DFT results

With AM05, we obtain for Sc6Ga2O in Fm-3m an electronic DOS in a window of about ±0.4 eV centered on the Fermi energy of 0.991 states/eV per atom.

Calculations on a neutral Rh-on-Sc antisite (next to 4 Al, 4 Rh and 6 Sc) in Sc3Rh2Al in P4/mmm (24-atom cell) with HISS yield an electronic DOS in a window of about ±0.4 eV centered on the Fermi energy of 0.331 states/eV per atom.

Calculations on Mn2Fe2Ni3 in I4mm with TASK yield an electronic DOS in a window of about ±0.4 eV centered on the Fermi energy of 0.772 states/eV per atom, a spin polarisation in the vicinity of the Fermi level of -48.05 % and a largest on-site spin moment of 3.363 μB.

Calculations on the neutral point defect He_i in MgLa2Pd2 in P4/mbm (30-atom supercell) with SG4 yield an electronic DOS in a window of about ±0.4 eV centered on the Fermi energy of 0.681 states/eV per atom.

With DFT (r2SCAN), we obtain for the point defect Sn_Ni in CsCl-type NiAl (site fraction 1/16) an electronic DOS in a window of about ±0.4 eV centered on the Fermi energy of 0.358 states/eV per atom.

With HSEsol, we obtain for GeSb3Se6 in P1 an electronic DOS in a window of about ±0.4 eV centered on the Fermi energy of 0.257 states/eV per atom.

With DFT (r2SCAN), we obtain for the neutral point defect V_Pd (next to 8 Pd and 4 Ti) in TiPd6Bi in P4/mmm (32-atom supercell) an electronic DOS in a window of about ±0.4 eV centered on the Fermi energy of 0.500 states/eV per atom.

Calculations on the point defect Sb_Bi (site 2 of 2) in Ba8Bi5Te in I-4 (site fraction 1/10) with hybrid DFT (HSE06) yield an electronic DOS in a window of about ±0.4 eV centered on the Fermi energy of 0.610 states/eV per atom.

Calculations on the neutral point defect V_Sr (site 1 of 4) in Sr4Ti4O11 in Pmm2 (38-atom supercell) with hybrid DFT (HSE06) yield an electronic DOS in a window of about ±0.4 eV centered on the Fermi energy of 0.040 states/eV per atom, a spin polarisation in the vicinity of the Fermi level of 44.12 %, a net magnetic moment of the simulation cell (spin only) of 2 μB and a largest on-site spin moment of 0.135 μB.

Calculations on the neutral point defect O_i in CaAuBi2 in P4/nmm (32-atom supercell) with r2SCAN+D3(BJ)-ATM yield an electronic DOS in a window of about ±0.4 eV centered on the Fermi energy of 0.466 states/eV per atom.

Calculations on the neutral point defect Zr_Mg (site 1 of 2) in Mg4ZrNb3N8 in R-3m (32-atom supercell) with DFT (r2SCAN) yield an electronic DOS in a window of about ±0.4 eV centered on the Fermi energy of 0.319 states/eV per atom.

With DFT (r2SCAN), we obtain for the point defect Ge_Sn (site 4 of 5) in AuCu6Sn5 in Pm (site fraction 1/10) an electronic DOS in a window of about ±0.4 eV centered on the Fermi energy of 0.310 states/eV per atom.